Simulation summary

formula  space group  case  method  result
titanium tantalum niobium carbide (TiTa2NbC4)  P4mm  -  PET-OMAD-S (machine-learned potential)  Hill shear modulus 162.0 GPa; Hill-averaged Young's modulus 409.1 GPa; elastic constant C11 494.6 GPa; elastic constant C12 245.7 GPa; elastic constant C13 123.8 GPa; elastic constant C33 608.8 GPa
ruthenium boride (RuB)  Immm  (0 1 0) surface, slab thickness = 7.4 Å  vdW-DF3-opt2  density of states N(E) averaged over approximately EF ± 0.2 eV 0.642 states/eV per atom
intermetallic Zr5Ni2Pt  P-4m2  -  PBEsol  density of states N(E) averaged over approximately EF ± 0.4 eV 0.923 states/eV per atom
Ba3TaSn2O9  P4/mmm  neutral Ba vacancy (site 1 of 2), 30-atom cell, from the pure elements  SevenNet-l3i5 (machine-learned potential)  defect formation enthalpy ΔHf 3.56 eV
scandium zirconium oxide (Sc2ZrO)  Cmmm  neutral Xe interstitial, 36-atom simulation cell  SCAN+rVV10  density of states N(E) averaged over approximately EF ± 0.4 eV 0.706 states/eV per atom
cesium barium tin sulfide (Cs2BaSn2S4)  C2/m  -  HISS  electron effective mass 0.41 mₑ
Zn5Hg2S6Se  Cm  N-for-S substitution (site 1 of 6), 16.7% N-doped  HSE06  calculated HOMO-LUMO gap 0.000 eV
intermetallic FePt2Ni8  C2/m  -  MACE-MPA-0 (machine-learned potential)  wavenumber of the lowest-lying optical phonon at the Brillouin zone centre (negative if imaginary) 99.23 cm⁻¹
Sr6GeN2(1 1 0) surface  C2/m  slab thickness = 9.5 Å  HSE06  work function φ 2.43 eV
Ga3AlN3As  Pm  Sn substituting for Ga (site 4 of 6), 1 in 12  r2SCAN  energy of substitution 1.21 eV
intermetallic Y3ZnAl2  P4/mmm  Ni-for-Al substitution, on 1 of 8 sublattice sites  PBEsol  energy of substitution 0.56 eV
intermetallic Ti2W(0 1 0) surface  P21/m  slab thickness = 6.7 Å  r2SCAN  nearest-neighbor distance averaged over all atoms 2.624 Å; film thickness measured between the outermost atomic centers 4.376 Å; shortest interatomic contact 2.589 Å